DFT results

reaction AlH2(EtCp)* → AlH2* + (EtCp)* on Al-terminated Ni2Al3(10-11)
functional: rev-vdW-DF2
remark: this method missed its lab check
energy of the transition state relative to the gas-phase reactant: -1.96 eV

a-In-Ga-O (cation ratio In:Ga = 1:1), In atom (bonded to 5 O at 2.06 to 2.20 Å), pristine, quenched model 7
functional: HSE06 on r2SCAN geometries
remark: such values missed their lab check, which had only other elements; a learned potential made the glass
quadrupole coupling C_Q of ¹¹⁵In: 266 MHz

amorphous oxide with a metal composition of In:Ga:Zn = 1:4:1, O atom (bonded to 1 In, 1 Ga and 1 Zn; 3.13 Å from the defect) at an O vacancy holding two H (charge +2; as one H on metal and a hydroxyl; the missing O was bonded to 3 Ga; nearest metals Ga at 1.5 Å, Zn at 2.9 Å, Ga at 3.0 Å, Ga at 3.0 Å and Ga at 3.0 Å)
functional: LAK on r2SCAN geometries
remark: such values missed their lab check; a learned potential made the glass; includes a lasting rearrangement of the glass
quadrupole coupling C_Q of ¹⁷O: 5.06 MHz

a-In-Ga-O (cation ratio In:Ga = 3:1), O atom (bonded to 2 In and 1 Ga; 3.36 Å from the defect) at interstitial H (charge -1; as a hydroxyl; nearest metals Ga at 2.3 Å, In at 2.6 Å, In at 2.8 Å, Ga at 3.0 Å and In at 3.3 Å)
functional: LAK on r2SCAN geometries
remark: such values missed their lab check; a learned potential made the glass; the structure isn't a minimum in HSE06; it may ionize in a larger cell; metals trap two of the electrons, and in HSE06 such forms are almost never as stable as charge +1; includes a lasting rearrangement of the glass
quadrupole coupling C_Q of ¹⁷O: 5.91 MHz

one Ar atom on unsupported pristine monolayer WSe$_2$ in the 1H phase
functional: HSE06-D3(BJ) on r2SCAN+rVV10 geometries
remark: r2SCAN+rVV10 missed its lab check on the few such cases measured
adsorption energy (in its physisorption well, negative if bound): -0.123 eV

amorphous SiO2 with 1.4 free OH per nm², ligand transfer O* + BBr3 → O-BBr2* + Br*, which hands Br to a top Si atom (originally bonded to 4 O), 1.45 nm² cell
functional: ωB97M-V//r2SCAN+rVV10
remark: not checked against measurements; one patch of a glass that a learned potential made; the site is in a strained three-membered ring; the surface is metastable, as it has a lower form
activation barrier (from the adsorbed state): 0.35 eV
transition-state energy (relative to the separated reactants): -0.28 eV
reverse barrier: 1.74 eV
overall barrier (largest rise from any state to a later one): 0.35 eV

4H-SiC [No. 186], boron-magnesium pair (BC–MgSi), 4H polytype, charge -2, spin 1/2, on the quasi-cubic site of C and the quasi-cubic site of Si, about C3v symmetry, nucleus: Si with 1 B at 1.89 Å and 3 C at 1.89 to 1.92 Å, 1.89 Å from the atom with the most spin, mean of 3 alike
functional: DD-PBE0 on HSE06 geometries
remark: the isotropic part lacks core polarization
isotropic ²⁹Si hyperfine coupling a: 26.6 MHz
axial ²⁹Si hyperfine coupling b (A∥ = a + 2b): 1.30 MHz

2H-WSe$_2$ [No. 194], nitrogen-rhenium pair (NSe–ReW), 2H polytype, at the measured lattice, charge 0, Cs symmetry, local vibrational mode: the 2nd highest of 4
functional: r²SCAN
isotope shift of the harmonic wavenumber (¹⁵N in place of ¹⁴N at the defect's N): -18.7 cm-1

MgO [No. 225], scandium-titanium pair (ScMg–TiMg), charge +1, spin 1, about C2v symmetry, nucleus: Sc with 6 O at 2.10 to 2.13 Å, part of the defect, 2.88 Å from the atom with the most spin
functional: r2SCAN on HSE06 geometries
remark: transition-metal guests' couplings missed their lab check
isotropic ⁴⁵Sc hyperfine coupling a: -11.6 MHz
axial ⁴⁵Sc hyperfine coupling b (A∥ = a + 2b): -3.51 MHz

CCCHO* dissociation to CHCC* + O* at the (100) surface of rhodium
functional: rev-vdW-DF2
remark: not checked against measurements
reaction energy (each species adsorbed separately): 0.50 eV

TiN(111) with a full NH adlayer extending the nitrogen sublattice, F atom (bonded to Ti of the surface; one of 2 alike) of reacted ClF3 (split into ClF2 (on Ti) and F (on Ti)), 1.08 nm⁻² coverage
functional: r2SCAN+rVV10
remark: an idealized termination; other products may be lower
bond length F-Ti (to the surface): 1.81 Å
height above the adsorbate-free surface's top heavy atom: 2.5 Å

diamond cubic Si, selenium-oxygen pair ($\mathrm{Se_{Si}}$–$\mathrm{O_{i}}$), charge +1, spin 1/2, about Cs symmetry, nucleus: Si with 4 Si at 2.35 to 2.36 Å, 5.83 Å from the atom with the most spin, mean of 2 alike
functional: PBEsol on HSE06 geometries
remark: probably depends on the cell's size
net spin on the atom (in its Voronoi cell): 0.008 electrons